When Au6 Ca1 Sr5 (Immm, orthorhombic) is calculated with DFT (r2SCAN), the D(EF) with spin-orbit interaction is 0.65 per eV per atom.
When W3Al (Pm-3n) is calculated with DFT (r2SCAN), the D(EF) with spin-orbit interaction is 0.39 per eV per atom and the cohesive energy per atom with spin-orbit coupling (SOC) is 6.66 eV atom⁻¹.
When Ag1 Bi2 Sr1 (P4/nmm, tetragonal) is calculated with r2SCAN+rVV10, the D(EF) with spin-orbit interaction is 0.56 per eV per atom.
We ran DFT (r2SCAN) on Ba8 In1 Pt2 Rh1 (P2/m, monoclinic) and found that its D(EF) with spin-orbit interaction is 0.61 per eV per atom.
We ran DFT (r2SCAN) on Al2 Hf6 N1 (Fm-3m, cubic) and found that its D(EF) with spin-orbit interaction is 0.89 per eV per atom and its cohesive energy per atom with spin-orbit coupling (SOC) is 5.94 eV atom⁻¹.
When Ir1 Nb5 (Cmmm, orthorhombic) is calculated with DFT (r2SCAN), the D(EF) with spin-orbit interaction is 0.52 per eV per atom and the cohesive energy per atom with spin-orbit coupling (SOC) is 6.66 eV atom⁻¹.
When Cu6 Sn2 Sr1 (P4/mmm, tetragonal) is calculated with DFT (r2SCAN), the D(EF) with spin-orbit interaction is 0.30 per eV per atom.
We ran DFT (r2SCAN) on Mn1 V6 W5 (Immm, orthorhombic) and found that its D(EF) with spin-orbit interaction is 0.60 per eV per atom and its cohesive energy per atom with spin-orbit coupling (SOC) is 5.81 eV atom⁻¹.
We ran DFT (r2SCAN) on Cr1 Ga1 Ir1 Ti1 (F-43m, cubic) and found that its D(EF) with spin-orbit interaction is 0.31 per eV per atom.
When Au1 Ga1 Te2 (Pna2₁, orthorhombic) is calculated with r2SCAN+rVV10, the D(EF) with spin-orbit interaction is 0.002 per eV per atom.
When Au4 Bi1 Ge1 Sn2 (I4/mmm, tetragonal) is calculated with DFT (r2SCAN), the D(EF) with spin-orbit interaction is 0.45 per eV per atom.
When Ca2Sc4Bi3O2 (I4/mmm) is calculated with DFT (r2SCAN), the D(EF) with spin-orbit interaction is 0.33 per eV per atom.
We ran DFT (r2SCAN) on Ir4 Mn1 (I4/m, tetragonal) and found that its D(EF) with spin-orbit interaction is 0.78 per eV per atom and its cohesive energy per atom with spin-orbit coupling (SOC) is 5.95 eV atom⁻¹.
When BaPtIn (P213) is calculated with DFT (r2SCAN), the D(EF) with spin-orbit interaction is 0.55 per eV per atom.
We ran DFT (r2SCAN) on Sr2NiPd4Sb3 (P-4m2) and found that its D(EF) with spin-orbit interaction is 0.51 per eV per atom.
We ran DFT (r2SCAN) on Pd2 Pt1 Y1 (P4/mmm, tetragonal) and found that its D(EF) with spin-orbit interaction is 0.49 per eV per atom.
When In1 Pt2 Se3 (P-3m1, trigonal) is calculated with DFT (r2SCAN), the D(EF) with spin-orbit interaction is 0.25 per eV per atom.
We ran DFT (r2SCAN) on H1 Tl2 Zr6 (Fm-3m, cubic) and found that its D(EF) with spin-orbit interaction is 0.58 per eV per atom.
We ran DFT (r2SCAN) on Ti2NbPt9 (P4/mmm) and found that its D(EF) with spin-orbit interaction is 0.70 per eV per atom and its cohesive energy per atom with spin-orbit coupling (SOC) is 5.94 eV atom⁻¹.
When Au2 Cu1 Sc4 Zn1 (R-3m, rhombohedral) is calculated with DFT (r2SCAN), the D(EF) with spin-orbit interaction is 0.59 per eV per atom.
We ran DFT (r2SCAN) on Hf4 Mn3 Ni1 (P2/m, monoclinic) and found that its D(EF) with spin-orbit interaction is 0.79 per eV per atom and its cohesive energy per atom with spin-orbit coupling (SOC) is 4.89 eV atom⁻¹.
We ran DFT (r2SCAN) on Bi1 Ca6 Ni2 (Immm, orthorhombic) and found that its D(EF) with spin-orbit interaction is 0.50 per eV per atom.
We ran DFT (r2SCAN) on Ag1 Au14 Cu1 (Amm2, orthorhombic) and found that its D(EF) with spin-orbit interaction is 0.21 per eV per atom.
We ran DFT (r2SCAN) on Tl2UTe3O12 (R-3m) and found that its D(EF) with spin-orbit interaction is 0.10 per eV per atom.
We ran DFT (r2SCAN) on Au7 Ca1 Ga2 Sn2 (Cmmm, orthorhombic) and found that its D(EF) with spin-orbit interaction is 0.29 per eV per atom.
We ran r2SCAN+rVV10 on Sr2PdAu3Sb4 (P-4m2) and found that its D(EF) with spin-orbit interaction is 0.30 per eV per atom.
When SrIr2CuGa4 (R-3m) is calculated with DFT (r2SCAN), the D(EF) with spin-orbit interaction is 0.52 per eV per atom.
When Al1 Ga2 Ge2 Pt1 Sc3 (Amm2, orthorhombic) is calculated with DFT (r2SCAN), the D(EF) with spin-orbit interaction is 0.45 per eV per atom.
When Au2 Cu2 Sb1 (P4/mbm, tetragonal) is calculated with DFT (r2SCAN), the D(EF) with spin-orbit interaction is 0.33 per eV per atom.
We ran DFT (r2SCAN) on TaNiP8 (P-31c) and found that its D(EF) with spin-orbit interaction is 0.38 per eV per atom and its cohesive energy per atom with spin-orbit coupling (SOC) is 4.24 eV atom⁻¹.
When Au2 Ta1 Zn1 (P4/mmm, tetragonal) is calculated with DFT (r2SCAN), the D(EF) with spin-orbit interaction is 0.62 per eV per atom.
We ran DFT (r2SCAN) on LaRhIr (Imma) and found that its D(EF) with spin-orbit interaction is 0.49 per eV per atom and its cohesive energy per atom with spin-orbit coupling (SOC) is 5.93 eV atom⁻¹.